GeIn3Sr2 in Cm, #8 by r²SCAN → volume-normalised absorption cross-section of a small spherical particle in water over 400–700 nm 12 μm²/μm³, volume-normalised absorption cross-section of a small spherical particle in water over 700–1350 nm 4.7 μm²/μm³
F8PaTl3 in Pm-3m, #221 by r²SCAN → EFG V_zz (Tl) 7.33 ×10²¹ V/m², EFG asymmetry (Tl) 0.00, EFG V_zz (Pa) 0.00 ×10²¹ V/m², EFG V_zz (F) 4.81 ×10²¹ V/m², EFG asymmetry (F) 0.00
Y2PtSe in R-3m by r²SCAN → 4d orbital population per Y atom (occupied states) 1.9, occupied Y 4d band centre relative to E_F -3.01 eV, 5d orbital population per Pt atom (occupied states) 9.0, occupied Pt 5d band centre relative to E_F -3.62 eV, 4p orbital population per Se atom (occupied states) 4.7, occupied Se 4p band centre relative to E_F -4.08 eV
Pt2AlSi in P4mm by r²SCAN → interband ε_2 averaged over 800–2500 nm 12
I6KNp2 in P-31m, #162 by r²SCAN+rVV10 → Np-projected spin moment magnitude from a calculation with spin-orbit coupling 3.99 Bohr magnetons, spin contribution to the total magnetic moment with SOC 8.77 μB per formula unit
CaInPt2Sn in P21/m, #11 by r²SCAN → average volume of calcium atoms by Bader partitioning 14.9 Å^3, average volume of platinum atoms by Bader partitioning 27.9 Å^3, average volume of indium atoms by Bader partitioning 21.3 Å^3, average volume of tin atoms by Bader partitioning 20.6 Å^3
GaMgSr2 in P4/mmm, #123 by r²SCAN → unscreened Drude plasma energy 4.32 eV, smallest eigenvalue of the unscreened plasma frequency tensor 3.70 eV, lowest plasmon energy 10.00 eV, localised surface plasmon Q factor (−ε_1/ε_2) for 633 nm light 0.69, solar energy absorption of an opaque layer 33 %, T_vis of a 10 nm film 38 %
MgMnTe2 in R3m, #160 by r²SCAN+rVV10 → E_above_hull 23 meV per atom, atomisation energy per atom 3.35 eV atom⁻¹, density ρ 4.31 g/cc, ΔE_f with SOC -0.766 eV atom⁻¹